DFT results

Formula & Symmetry & Case & Theory & Remark & Result \\
\hline
second transition state for cleavage of the Si–N bond in the SiCN cluster model Si(CH3)(NH2)2-NHSiH3 by H2PO4⁻ in water & - & 3 further explicit waters, etchant at 1 mol/L, associative path; at this point: H transfer & B3LYP-D4/C-PCM & - & Si(central)–N(leaving) bond length 1.910 angstrom; magnitude of the imaginary wavenumber 706 1/cm \\
palladium silicide & P-62m, no. 189 & Ag_i migration & r²SCAN & - & q_Bader(Ag) at the transition state 0.00 e; magnetic moment of Ag at the transition state 0 μ_B; relaxation volume ΔV_rel at the transition state 34.7 Å^3; closest Ag-Si contact in the saddle-point configuration 2.49 angstrom; closest Ag-Pd contact in the saddle-point configuration 2.55 angstrom \\
cadmium telluride & F-43m, no. 216 & in shear on (110) along [1-10], other stresses relaxed & r²SCAN & on a k-mesh that may miss the band edges; past the first instability in r2SCAN & theoretical E_gap (shear strain = 49%) 0.00 eV; theoretical E_gap (shear strain = 52.5%) 0.00 eV; theoretical E_gap (shear strain = 56%) 0.00 eV; theoretical E_gap (shear strain = 59.5%) 0.00 eV; theoretical E_gap (shear strain = 61.3%) 0.00 eV; theoretical E_gap (shear strain = 63%) 0.00 eV \\
third transition state in the aqueous cleavage of the Ga-O bond of Ga(OH)2(H2O)-OSn(OH)3 (a cluster model of an oxide of In, Ga, Zn or Sn, such as IGZO or ITO) by oxalic acid & - & 3 further explicit waters, etchant at 1 mol/L, a path on which the metal first binds the new group; at this point: Ga-O breaks & B3LYP-D4/C-PCM & - & magnitude of the imaginary wavenumber 70 1/cm \\
amorphous ternary oxide containing gallium and zinc in a mole ratio of 5 to 1 & - & O atom (bonded to 2 Ga and 1 Zn; 3.21 Å from the defect) at an O vacancy holding two H (charge 0; as two H on metals; the missing O was bonded to 3 Ga; nearest metals Ga at 1.9 Å, Ga at 2.1 Å, Ga at 2.6 Å, Ga at 3.0 Å and Ga at 3.4 Å) & r²SCAN & not checked against measurements; a learned potential made the glass; with the core hole its sign may differ & initial-state O 1s binding energy relative to the average for oxygen in the defect-free film -0.70 eV; initial-state O 1s core-level binding energy shift relative to the same atom in the defect-free structure 0.10 eV \\
reaction Pt(MeCp)(CH3)3(g) + 10 H2(g) → Pt(s) + 9 CH4(g) & - & - & r2SCAN+rVV10//rev-vdW-DF2 & this method missed its lab check, putting depositions too far uphill & reaction energy without zero-point or thermal corrections -10.79 eV; free energy change of the reaction at 200 °C, 1 bar of each gas -8.47 eV; free energy change of the reaction at 300 °C, 1 bar of each gas -8.28 eV; free energy change of the reaction at 400 °C, 1 bar of each gas -8.05 eV \\
α-cristobalite SiO2(101) with a single-silanol density of 4.9 nm⁻² & - & band of the symmetric Hf-O stretch of O bonded to C and Hf (mixed with the O-C stretch of CH3 bonded to O; one mode per cell) at the reacting site before the step O-Hf(OMe)3* + H2O → O-Hf(OH)(OMe)2* + MeOH (earlier: Hf(OMe)4 monomer binds at O-H and loses OMe as MeOH), 1.6 nm² cell & PBEsol & - & average bond length for the stretching mode 1.928 angstrom \\
pristine Ru(0001) & - & band of the antisymmetric C-H stretch of CH3 bonded to O (2 modes per cell) at the reacting site before the step OMe* + H* → MeOH (earlier: MeOH dissociates at a bond to H), 1.0 nm² cell & r2SCAN+rVV10 & not checked against measurements & per-cell infrared absorption intensity for light polarized normal to the surface 0.0 km/mol \\
non-crystalline In–Ga–Zn oxide with [In]:[Ga]:[Zn] = 5:1:6 & - & O atom (bonded to 1 In and 3 Zn; 3.89 Å from the defect) at an O vacancy holding one H (charge -1; as H on metal; the missing O was bonded to 4 In; nearest metals In at 1.5 Å, In at 2.1 Å, In at 2.2 Å, In at 2.5 Å and Zn at 3.7 Å) & HSE06 on r2SCAN geometries & such values missed their lab check; a learned potential made the glass; it may ionize in a larger cell; metals trap two of the electrons, and in HSE06 such forms are almost never as stable as charge +1 & ¹⁷O C_Q -2.03 MHz \\
Si-H bond cleavage in Si(OSiH3)2(SiH3)-H (cluster model of Si native oxide) by aqueous HF2⁻ & - & 3 further explicit waters, etchant at 1 mol/L, associative path & ωB97M-V/SMD//B3LYP-D4 & this method missed its lab check & in vacuo electronic energy contribution to the free energy of activation at 25 °C -30.4 kJ mol⁻¹; ΔΔG‡_solv (continuum model, 25 °C) 30.9 kJ mol⁻¹; zero-point correction to the Gibbs free energy barrier at 25 °C 0.3 kJ mol⁻¹; thermal enthalpy correction to ΔG‡ (excluding ZPE) at 25 °C 0.2 kJ mol⁻¹; entropic contribution (−TΔS‡) to the Gibbs free energy of activation at 25 °C 57.3 kJ mol⁻¹ \\
ScPtGa & Pnma, no. 62 & - & HSE06 & not checked against measurements & ballistic conductance per unit area across the (001) plane 0.387 ×10¹⁵ S/m²; ballistic conductance per unit area across the (100) plane 0.627 ×10¹⁵ S/m²; ballistic conductance per unit area across the (010) plane 0.505 ×10¹⁵ S/m²; ballistic conductance per unit area across the (110) plane 0.592 ×10¹⁵ S/m²; ballistic conductance per unit area across the (101) plane 0.584 ×10¹⁵ S/m²; ballistic conductance per unit area across the (011) plane 0.484 ×10¹⁵ S/m² \\
monoclinic gallia & - & complex of a lithium substitutional on gallium and a silicon substitutional on gallium, charge 0, at a 4-fold site of Ga, C1 symmetry, local vibrational mode: the 2nd highest of 3, mainly a stretch of O-Si & r²SCAN & its lab check passed, but had no case like this & harmonic vibrational frequency shift on substituting ³⁰Si for the defect's ²⁸Si -8.8 1/cm; Δω_harm (¹⁶O → ¹⁸O at an O site 1.66 Å from the defect Si) -15.0 1/cm \\
GaN(10-10), with one NH2 on each top Ga and one H on each top N & - & surface N atom (bonded to 2 H, and to O of the adsorbate; accepting an H bond from N, donating an H bond to N; 0.5 Å above the adsorbate-free surface's top heavy atom) beside reacted atomic O (turned into H2NO (with NH2 from the slab, on Ga)), coverage 1.01 per nm² & HSE06 ΔSCF on r2SCAN+rVV10 geometries & its lab check passed, but had no case like this; other products may be lower & BE(N 1s) relative to E_vac of the surface prior to adsorption (single-line experimental calibration) 404.32 eV; ΔBE(N 1s) vs. the substrate peak 3.13 eV \\
pre-reaction complex of the gas-phase protolysis W(OH)2Cl3 + H2O → W(OH)3Cl2 + HCl & - & doublet & ωB97X-D3(BJ) & - & length of the W–Cl bond that is cleaved in the reaction 2.43 angstrom; Mayer bond order (MBO) of the W–Cl bond cleaved during the reaction 0.83; length of the H–O bond that is cleaved in the reaction 0.97 angstrom; Mayer bond order (MBO) of the H–O bond cleaved during the reaction 0.95; W–O distance (bond formed in the reaction) 2.27 angstrom; Mayer bond order of the W–O bond formed in the reaction 0.36 \\
fully NH-covered TiN(111), with NH on the N sites that continue the bulk lattice & - & Si atom (in C4H12NSi; bonded to 2 H and N, and to N of the surface) of the adsorbed product of the step N-H* + SiH2(NEt2)2 → N-SiH2(NEt2)* + HNEt2, coverage 1.08 per nm² & PBEsol ΔSCF on r2SCAN+rVV10 geometries & not checked against measurements; an idealized termination; the product may have lower forms; the hole is probably overscreened in this small cell & core-level Si 2p3/2 binding-energy shift (relative to Si bonded to 2 H and 2 N in gaseous SiH2(NEt2)2, after adding the adsorbate-free surface's work function) -2.43 eV \\
MgZn3Se4 & P-43m & Hf on Mg's site, an ordered alloy & HSE06 & - & closest hafnium–selenium distance, charge state +2 2.53 angstrom; Hf displacement from the ideal lattice site, charge state +2 0.01 angstrom; closest hafnium–selenium distance, charge state +1 2.58 angstrom; Hf displacement from the ideal lattice site, charge state +1 0.00 angstrom \\
NbSi2 & P6222 & Rh migration by the vacancy mechanism, on Nb's site, paired with a vacancy of Nb & PBEsol on r2SCAN geometries & the same calculation in r2SCAN missed its lab check; an upper bound & activation energy for diffusion with a frozen-in vacancy concentration 4.65 eV \\
trimolybdenum silicide & Pm-3n, no. 223 & gallium diffusion via vacancies, on Mo's site, paired with a vacancy of Mo, rich limits set by the pure elements or spontaneous vacancies, ignoring other compounds & r²SCAN & this method missed its lab check; an upper bound; diffusion in real samples may be far faster & Ea for diffusion, equilibrium cv, Mo-rich 4.00 eV; Ea for diffusion, equilibrium cv, Si-rich 3.56 eV \\
zinc-blende gallium(III) phosphide & - & complex of an oxygen substitutional on phosphorus and a gallium vacancy defect, charge -1, spin 1/2, about C1 symmetry, nucleus: Ga with 4 P at 2.33 to 2.38 Å, 2.33 Å from the atom with the most spin & HSE06 & - & Voronoi atomic spin population ρ 0.008 electrons; s-orbital spin population in the atom's PAW sphere -0.003 electrons; d-orbital spin population in the atom's PAW sphere 0.007 electrons \\
Ge(111) with a full monolayer of H, one bound to each top Ge atom & - & surface Ge atom (bonded to 3 Ge, and to Mo of the adsorbate; level with the adsorbate-free surface's top heavy atom) beside the adsorbed product of the step Ge-H* + MoO2Cl2 → Ge-MoO2Cl* + HCl, coverage 0.80 per nm² & PBEsol ΔSCF on r2SCAN+rVV10 geometries & its lab check passed, but had no case like this; a 3p hole stands in for the 3d one; the product may have lower forms & BE(Ge 3d5/2) relative to E_vac of the surface prior to adsorption (single-line experimental calibration) 33.81 eV; ΔBE(Ge 3d5/2) vs. the substrate peak 0.00 eV \\
amorphous ternary oxide containing gallium and zinc in a mole ratio of 1 to 1 & - & O atom (neighbours Ga at 1.85 Å (which has 4 O), Ga at 1.96 Å (5 O), Zn at 2.01 Å (4 O), Ga at 2.18 Å (5 O)), defect-free, quenched sample 5, 1 eV broadening, energy scale calibrated to ZnO's measured peak & LAK with a full core hole on r2SCAN geometries & such values missed their lab check; a learned potential made the glass & O K-edge onset energy (σ = 0.25 Mb) 532.62 eV; center of mass of the O K-edge XAS spectrum between 528 and 548 eV 538.80 eV; O K-edge XAS peak position (1st of 2 peaks) 534.9 eV; O K-edge photoabsorption peak location (no. 2 of 2) 540.0 eV \\
Si2N2O & Cmc21 & Al on Si's site next to Al on Si's site, charge 0, spin 1, about C1 symmetry, nucleus: N with 1 Si at 1.73 Å and 2 Al at 1.86 to 1.87 Å, with the most spin & HSE06 & - & a_iso(¹⁴N) 11.8 MHz; ¹⁴N anisotropic hyperfine constant b (A∥ = a + 2b) 19.0 MHz; ¹⁴N quadrupole coupling constant e²qQ/h 5.47 MHz; η 0.30; Voronoi atomic spin population ρ 0.836 electrons; s-orbital spin population in the atom's PAW sphere 0.019 electrons \\
amorphous Al2O3 on amorphous InGaZn4O7 & - & O atom (bonded to 3 Al at 1.85 to 1.94 Å; 5.0 Å from the defect's centre; 0.6 Å into the amorphous Al2O3 from the interface) at an O vacancy (charge +2; 1.0 Å into the amorphous InGaZn4O7 from the interface) in a stack & r2SCAN ΔSCF on HSE06 geometries & atoms' shifts narrowly missed their lab check; one small model of the interface; includes a wider rearrangement of the stack & O 1s chemical shift relative to the same atom in the absence of the defect 1.08 eV \\
H interstitial in the interfacial region of HfO2 on In-terminated (001) InP & - & 4.3 Å into the amorphous HfO2 from interface 1, the upper cation-terminated (001) face of InP against HfO2, bonded to 1 O at charge +1, bonded to 3 Hf at charge -1 & HISS & one site in one model; one charge is only metastable; includes a wider rearrangement of the stack; its depth differs with its charge; the same calculation in HSE06 missed its lab check & E(+1/-1) − EV, with EV of InP 2.23 eV \\